Task: estimate the r2SCAN result for a silicon–hydrogen defect pair (Si_N–H_i) in beta-trisilicon tetranitride (on the N site with 3 Si neighbours at a mean 1.74 Å, net spin 1 μB at charge -1 and 0 μB at charge -2, in a metastable form at charge -1) (remark: one charge is never the lowest (negative U); the pair isn't bound at some charges; this method missed its lab check).
Answer: (-/2-) level relative to the valence band maximum 2.80 eV and (-/2-) level's depth below the conduction band minimum 2.18 eV

Task: estimate the DD-r2SCAN result for a fluorine–tin defect pair (F_O–Sn_Si) in alpha-quartz silicon(IV) oxide in P3221 (net spin 0 μB at charge +1 and 1 μB at charge 0, in a metastable form at charge +1) (remark: it has rearranged away from the named sites).
Answer: (+/0) level relative to the valence band maximum 5.42 eV and donor ionization energy (+/0) 5.16 eV

Task: estimate the r2SCAN+rVV10 result for Bi substitutional at the Mo site of freestanding single-layer 2H-MoSe2 (remark: such values missed their lab check).
Answer: (+/0) level relative to the valence band maximum 0.08 eV, donor ionization energy (+/0) 1.49 eV, vacuum-aligned ε(+1/0) -5.50 eV, acceptor ionization energy (0/-) 0.85 eV, (0/-) level's depth below the conduction band minimum 0.72 eV and vacuum-aligned ε(0/-1) -4.73 eV

Task: estimate the G₀W₀@r2SCAN + r2SCAN relaxation energies result for the gold interstitial (Au_i) in dysprosium sesquioxide in Ia-3 (remark: a lower state may be missing; spin-orbit coupling matters here, and is left out; less sure for a partly filled d or f shell; the carriers may be the host's own; an unsure finite-size correction; the host's gap may be too narrow; not converged with the cell's size; not checked against measurements).
Answer: (3+/+) level relative to the valence band maximum 1.06 eV

Task: estimate the r2SCAN with HSE06 band edges result for a sodium-on-tin substitution (Na_Sn) in inverse spinel dizinc stannate in P4122 (remark: an unsure finite-size correction; the host's gap may be too narrow; the carriers probably lie mostly on the host's atoms).
Answer: (2-/3-) level relative to the valence band maximum 2.26 eV and (2-/3-) level's depth below the conduction band minimum 1.01 eV

Task: estimate the r2SCAN with HSE06 band edges result for the silicon interstitial (Si_i) in magnesium aluminium oxide spinel in Fd-3m (remark: a lower state may be missing; the host's gap may be too narrow).
Answer: (2+/0) level relative to the valence band maximum 5.30 eV and (2+/0) level's depth below the conduction band minimum 1.88 eV

Q: What does G₀W₀@r2SCAN + r2SCAN relaxation energies give for a palladium-on-aluminum substitution (Pd_Al) in Al3GaP4 in P-43m (an ordered alloy) (remark: less sure for a partly filled d or f shell; a charge may not be stable; a doubtful quasiparticle; not converged with the cell's size; not checked against measurements)?
A: The (2+/+) level relative to the valence band maximum is 0.25 eV.

Task: estimate the HSE06 result for an iron-on-zinc substitution (Fe_Zn) in zinc-blende ZnSe (net spin 5 μB at charge +1 and 4 μB at charge 0).
Answer: (+/0) level relative to the valence band maximum 0.30 eV and donor ionization energy (+/0) 2.12 eV
As measured, ZnSe (F-43m) has a defect level above the valence band of 1.25 eV (for Fe, single donor (0/+)).